{"compound": "La2YP3", "space_group": "I4/mmm", "method": "r2SCAN+rVV10", "reflectivity for light of wavelength 450 nm [%]": 33, "reflectivity for light of wavelength 550 nm [%]": 32, "reflectivity for light of wavelength 633 nm [%]": 34, "reflectivity for light of wavelength 650 nm [%]": 34}
{"compound": "Ba5Au4In", "space_group": "P4/mmm", "method": "r²SCAN", "reflectivity for light of wavelength 450 nm [%]": 40, "reflectivity for light of wavelength 550 nm [%]": 44, "reflectivity for light of wavelength 633 nm [%]": 49, "reflectivity for light of wavelength 650 nm [%]": 51}
{"compound": "Mg2Pt2Al", "space_group": "C2/c", "method": "r²SCAN", "reflectivity for light of wavelength 450 nm [%]": 47, "reflectivity for light of wavelength 550 nm [%]": 58, "reflectivity for light of wavelength 633 nm [%]": 58, "reflectivity for light of wavelength 650 nm [%]": 58}
{"compound": "Pd6SnSb2", "space_group": "P-62m", "method": "r²SCAN", "reflectivity for light of wavelength 450 nm [%]": 45, "reflectivity for light of wavelength 550 nm [%]": 55, "reflectivity for light of wavelength 633 nm [%]": 59, "reflectivity for light of wavelength 650 nm [%]": 59}
{"compound": "TaNbRuPt", "space_group": "Pmmm", "method": "r²SCAN", "reflectivity for light of wavelength 450 nm [%]": 60, "reflectivity for light of wavelength 550 nm [%]": 59, "reflectivity for light of wavelength 633 nm [%]": 54, "reflectivity for light of wavelength 650 nm [%]": 53}
{"compound": "Sc5P4O", "space_group": "I4", "method": "r²SCAN", "reflectivity for light of wavelength 450 nm [%]": 38, "reflectivity for light of wavelength 550 nm [%]": 37, "reflectivity for light of wavelength 633 nm [%]": 37, "reflectivity for light of wavelength 650 nm [%]": 37}
{"compound": "Mn2Ni", "space_group": "I41/amd", "method": "r²SCAN", "reflectivity for light of wavelength 450 nm [%]": 57, "reflectivity for light of wavelength 550 nm [%]": 57, "reflectivity for light of wavelength 633 nm [%]": 59, "reflectivity for light of wavelength 650 nm [%]": 59}
{"compound": "Sc2PdAl8", "space_group": "P4/mmm", "method": "r²SCAN", "reflectivity for light of wavelength 450 nm [%]": 61, "reflectivity for light of wavelength 550 nm [%]": 58, "reflectivity for light of wavelength 633 nm [%]": 55, "reflectivity for light of wavelength 650 nm [%]": 54}
{"compound": "YSc5Ni6", "space_group": "Cmmm", "method": "r²SCAN", "reflectivity for light of wavelength 450 nm [%]": 38, "reflectivity for light of wavelength 550 nm [%]": 35, "reflectivity for light of wavelength 633 nm [%]": 40, "reflectivity for light of wavelength 650 nm [%]": 43}
{"compound": "TiNi15Sn4", "space_group": "P4/mmm", "method": "r²SCAN", "reflectivity for light of wavelength 450 nm [%]": 53, "reflectivity for light of wavelength 550 nm [%]": 62, "reflectivity for light of wavelength 633 nm [%]": 67, "reflectivity for light of wavelength 650 nm [%]": 68}
{"compound": "NiIr3", "space_group": "P4/mmm", "method": "r²SCAN", "reflectivity for light of wavelength 450 nm [%]": 73, "reflectivity for light of wavelength 550 nm [%]": 76, "reflectivity for light of wavelength 633 nm [%]": 75, "reflectivity for light of wavelength 650 nm [%]": 76}
{"compound": "La3WC3", "space_group": "Cmcm", "method": "r²SCAN", "reflectivity for light of wavelength 450 nm [%]": 39, "reflectivity for light of wavelength 550 nm [%]": 41, "reflectivity for light of wavelength 633 nm [%]": 43, "reflectivity for light of wavelength 650 nm [%]": 42}